Q: What does PET-MAD-S 1.6 (machine-learned potential) give for the barium silver gold antimonide Ba₂AgAu₄Sb₃ (P4̄m2, #115)?
A: The formation energy is -0.64 eV per atom.

Task: estimate the PET-OMAD-S (machine-learned potential) result for the indium gallium nitride In₄Ga₃N₇ (R3m, #160).
Answer: formation energy -0.20 eV per atom

Q: What does WC give for Hf₃Ge₃N₈ (R3̄m, #166) (remark: doubtful: it includes the strain energy of another functional's geometry)?
A: The formation energy is -0.75 eV per atom.

Task: estimate the r²SCAN+SOC result for Rh3Al (P63/mmc).
Answer: formation energy -0.50 eV per atom

Task: estimate the PET-OMat-S (machine-learned potential) result for In₃Al₂N₄Sb (Imm2, #44).
Answer: formation energy -0.26 eV per atom

Task: estimate the SCAN+rVV10 result for the lithium rhodium telluride LiRhTe₂ (P3̄m1, #164).
Answer: formation energy -0.71 eV per atom

Q: What does r²SCAN-L give for Hf₂MoSiC₄ (P3m1, #156)?
A: The formation energy is -0.07 eV per atom.

Q: What does r2SCAN meta-GGA give for the copper niobium antimonide CuNb₂Sb₃ (P4̄m2, #115)?
A: The formation energy is -0.22 eV per atom.

Q: What does r2SCAN meta-GGA give for Cd₃Hg₂Se₄Te (Cm, #8)?
A: The formation energy is -0.52 eV per atom.

Task: estimate the r2SCAN meta-GGA result for the gallium aluminum antimonide Ga₂Al₅Sb₇ (R3m, #160).
Answer: formation energy -0.26 eV per atom

Q: What does vdW-DF3-opt2 give for TaGe2 (I4/mcm)?
A: The formation energy is -0.02 eV per atom.

Task: estimate the r²SCAN+SOC result for the Zn-Sc-Pd compound Zn₂ScPd₃ (P4/mmm, #123).
Answer: formation energy -0.71 eV per atom

Task: estimate the PET-OMAD-S (machine-learned potential) result for CdGa2Se2Te2 (C2).
Answer: formation energy -0.45 eV per atom

Task: estimate the r²SCAN+rVV10+SOC result for Pb₃CdTe₂S₂ (Pmmm, #47).
Answer: formation energy -0.40 eV per atom

Task: estimate the RPA@r²SCAN result for the strontium titanium fluoride SrTiF₆ (R3̄, #148).
Answer: formation energy -3.75 eV per atom

Task: estimate the PET-OMat-S (machine-learned potential) result for Sr₂Mg₂SeS₃ (Pmm2, #25).
Answer: formation energy -1.69 eV per atom

Task: estimate the r²SCAN-L result for CGe₅Si₂ (P3m1, #156) (remark: doubtful: it includes the strain energy of another functional's geometry).
Answer: formation energy 0.31 eV per atom

Task: estimate the vdW-DF3-opt1 result for Na₂CdPbS₂Se₂ (Fmm2, #42) (remark: doubtful: it includes the strain energy of another functional's geometry).
Answer: formation energy -0.64 eV per atom

Q: What does HSE06 hybrid DFT give for the aluminum vanadium oxide AlV₃O₆ (R3, #146) (remark: not the ground state)?
A: The formation energy is -2.85 eV per atom.

Task: estimate the DFT-LDA result for Hg₄STe₃ (P3m1, #156).
Answer: formation energy -0.14 eV per atom

Task: estimate the DFT-LDA result for Tl₃Ga₃S₃Te₂Se (P31m, #157).
Answer: formation energy -0.28 eV per atom

Q: What does r2SCAN meta-GGA give for the Fe-Pd-Al compound Fe₂Pd₂Al (R3̄m, #166)?
A: The formation energy is -0.34 eV per atom.

Q: What does r²SCAN+D3(BJ)-ATM give for Sr3CaH8 (I4/mmm)?
A: The formation energy is -0.65 eV per atom.

Task: estimate the MACE-MPA-0 (machine-learned potential) result for the Y-Zn-Cd-In compound Y₃Zn₂CdIn₆ (C2/m, #12).
Answer: formation energy -0.39 eV per atom

Task: estimate the vdW-DF-C09 result for the lead tin sulfide PbSnS₂ (R3̄m, #166).
Answer: formation energy -0.72 eV per atom

Q: What does SevenNet-l3i5 (machine-learned potential) give for the cadmium gadolinium platinum germanide CdGdPtGe₂ (I4̄m2, #119)?
A: The formation energy is -0.54 eV per atom.

Task: estimate the r2SCAN meta-GGA result for In3GaSb4 (I-42m).
Answer: formation energy -0.24 eV per atom

Task: estimate the DFT (PBEsol) result for MgCu₂GeTe₂Se₂ (Fmm2, #42).
Answer: formation energy -0.33 eV per atom

Q: What does MACE-MPA-0 (machine-learned potential) give for the hafnium titanium telluride HfTiTe₄ (I4̄m2, #119)?
A: The formation energy is -0.59 eV per atom.

Q: What does mBEEF give for BeZn3Se3Te (R3m) (remark: doubtful: it includes the strain energy of another functional's geometry)?
A: The formation energy is -0.64 eV per atom.

Q: What does WC give for the Cu-Ni compound Cu₃Ni (I4/mmm, #139)?
A: The formation energy is 0.02 eV per atom.

Q: What does DFT-LDA give for the La-Cu-Ga compound La₂CuGa (Pmm2, #25) (remark: doubtful: it includes the strain energy of another functional's geometry)?
A: The formation energy is -0.33 eV per atom.